First-principles data

compound	functional	remark	log10 of the high-pressure rate constant in s⁻¹ (200 °C)	log10 of the high-pressure rate constant in s⁻¹ (300 °C)	log10 of the high-pressure rate constant in s⁻¹ (400 °C)
gas-phase reaction Ta(NtBu)H(NEt2)2 → Ta(NtBu)(NEt2) + HNEt2	transition-state theory on r²SCAN-D4//PBE0-D3(BJ)	not checked against measurements; the saddle lies below the separated products	-17.4	-10.9	-6.3